Calculated properties

aqueous [Si(C6H4O2)(OH)3]⁻, trigonal bipyramidal, singlet, ligand bound by 2 phenolic O; ligand, in any protonation state: catecholate; ωB97M-V/SMD//B3LYP-D4 with no outer waters; lowest Wiberg bond order from Si to the ligand's phenolic O: 0.47; highest Wiberg bond order from Si to the ligand's phenolic O: 0.60; lowest Si–OH Wiberg bond index: 0.61; highest Wiberg bond index (WBI) between Si and a hydroxide ligand: 0.69